Simulation summary

At the DFT (r2SCAN) level, an O atom (bonded to 1 In and 2 Ga; 3.72 Å from the defect) at interstitial H (charge -1; as H on metal; nearest metals Ga at 1.6 Å, Ga at 1.8 Å, Ga at 2.9 Å, Ga at 3.1 Å and In at 3.2 Å) in amorphous In-Ga mixed oxide with a molar In-to-Ga ratio of 1:2 (remark: such values missed their lab check; a learned potential made the glass; usually not the lowest form at this charge; includes a lasting rearrangement of the glass) shows a NQCC C_Q for ¹⁷O of 4.16 MHz and an asymmetry η<sub>Q</sub> of the quadrupole coupling tensor of 0.88. At the DFT (r2SCAN) level, an O atom (bonded to 4 In; to 3 In without the defect; 3.36 Å from the defect) at an O vacancy (charge 0; the missing O was bonded to 2 In, 1 Ga and 1 Zn; nearest metals In at 1.9 Å, Ga at 2.2 Å, Zn at 2.4 Å, In at 2.8 Å and Ga at 3.5 Å) in non-crystalline In–Ga–Zn oxide with [In]:[Ga]:[Zn] = 2:3:1 (remark: such values missed their lab check; a learned potential made the glass) shows a NQCC C_Q for ¹⁷O of 2.19 MHz and an asymmetry η<sub>Q</sub> of the quadrupole coupling tensor of 0.81. According to r2SCAN with semicore states, an O atom (bonded to 3 Ga at 1.86 to 2.24 Å) in amorphous In-Ga oxide (In:Ga = 1:5) (defect-free, quenched sample 8) (remark: such values missed their lab check; a learned potential made the glass) has a NQCC C_Q for ¹⁷O of 5.86 MHz. According to r2SCAN with semicore states, an O atom (bonded to 2 Ga and 2 Zn at 1.92 to 2.08 Å) in amorphous Ga-Zn mixed oxide with a molar Ga-to-Zn ratio of 1:1 (melt-quench model no. 3, without defects) (remark: such values missed their lab check; a learned potential made the glass) has a NQCC C_Q for ¹⁷O of 3.01 MHz.